First-principles data

r2SCAN meta-GGA gives B<sub>Si</sub>–Y<sub>Hf</sub> in zircon-type HfSiO<sub>4</sub> (charge 0, Cs symmetry, local vibrational mode: the 2nd highest of 3) (remark: its lab check passed, but had no case like this; may lie within the host's longitudinal optical band) an isotope shift of the harmonic wavenumber (¹⁰B in place of ¹¹B at the defect's B) of 27.4 cm-1.
r2SCAN on r2SCAN+rVV10 geometries predicts that the reaction Sn-O + NH3 → Sn-NH2 + H-O of one molecule with one Sn-O bond in SnO<sub>2</sub> (amorphous) (avg. over 3 typical bond sites) (remark: barely checked against measurements; a learned potential made the glass; probably about 0.2 eV too low, to judge by coupled cluster on molecules; the search is unsure in glasses with a metal; at some sites the attacked bond doesn't fully break; at some sites it includes a lasting rearrangement of the glass) has a transition-state energy (relative to the free gas and the empty glass) of 3.09 eV.
rev-vdW-DF2//r2SCAN+rVV10 gives the reaction Y* + GeCl4(g) → [1 Ge in Y's place, with 1 Cl adsorbed]* + YCl3(g) at a top Y atom (originally bonded to 5 O) on clean Y<sub>2</sub>O<sub>3</sub>(111) surface of the bixbyite phase (1.94 nm² surface cell) (remark: not checked against measurements) a reaction energy of the conversion of -0.39 eV.
PW6B95-D3(BJ)//ωB97X-D3(BJ) predicts that the gas-phase abstraction reaction (EtCp)Rh(CO)2 + OH → Rh(cyclo[C(CHCH<sub>3</sub>)CHCHCHCH])(CO)<sub>2</sub> + H<sub>2</sub>O (remark: the same calculation in ωB97M-V missed its lab check on activation energies) has an activation enthalpy at 298 K (from separated reactants, doublet path) of -34.6 kJ/mol.
RPBE on r2SCAN+rVV10 geometries predicts that a ferroelectric Pca2_1 Hf<sub>0.5</sub>Zr<sub>0.5</sub>O<sub>2</sub>(001) film sandwiched between W(110) electrodes under short-circuit conditions (8-cation-plane ordered-alloy film, bcc W electrodes strained to the film's in-plane lattice, abrupt monodomain model, P referenced to cubic fluorite, top electrode's interfacial plane replaced by Ta, polarization directed away from the top interface) (remark: not checked against measurements) has an out-of-plane electric field in the film (negative if it opposes the polarization) of 3.5 MV/cm.
optB86b-vdW on r2SCAN geometries predicts that the Ir<sub>Zr</sub> defect in C1 Zr1 (Fm-3m) (element-rich limits at μ<sub>i</sub> = μ<sub>i</sub>(pure element) or where a vacancy formation energy reaches zero, other compounds neglected) (remark: not checked against measurements) has a solution energy (Zr-rich, Ir from bulk Ir) of 3.71 eV and a solution energy (C-rich, Ir from bulk Ir) of 2.52 eV.
ωB97M-V/SMD//B3LYP-D4 gives the rupture of the Si–N linkage of Si(NHSiH<sub>3</sub>)F<sub>2</sub>–NHSiH<sub>3</sub> (a molecular model of silicon nitride) by H<sub>3</sub>PO<sub>4</sub> and H<sub>3</sub>O⁺ acting together in water (3 more waters included explicitly, 1 mol dm⁻³ etchant with its components already associated, proceeds associatively) (remark: this method missed its lab check; the vibrations don't confirm a saddle) a Gibbs energy of the second transition state relative to the separated reactants (Si-N breaks, 25 °C) of 18.6 kJ/mol.
RPBE on rescaled r2SCAN geometries predicts that the P<sub>i</sub> defect in Al1 Ni3 (Pm-3m) (PH<sub>3</sub> and H<sub>2</sub> partial pressures of 1 bar each, compound formation neglected) (remark: not checked against measurements; run without spin, though r2SCAN would give the crystal moments; beyond the dilute limit, so only a formal value) has a log10 of the solubility in P atoms per host atom (800 °C) of -1.7.